OFR2 predicts that HfIr5Al4 (space group P4/mmm) has a formation energy per atom of -0.98 eV atom⁻¹.